Simulation summary

Calculations on the gas-phase formation of Nb(CH₃O)₄I and CH₃OH from Nb(CH₃O)₅ and HI by protonolysis with PBE0-D3(BJ)//ωB97X-D3(BJ) (remark: the same calculation in ωB97M-V missed its lab check on transition metals' reaction enthalpies) yield a reaction enthalpy at 298 K of -39.8 kJ/mol.
Calculations on a 3-atom Re cluster on bare CoSi2(111), ending in a Si-Co-Si trilayer with r2SCAN+rVV10 (remark: this method missed its lab check; reactions weren't searched for, so a lower one may exist) yield an energy of a form that breaks surface bonds, relative to the lowest intact form of -2.52 eV.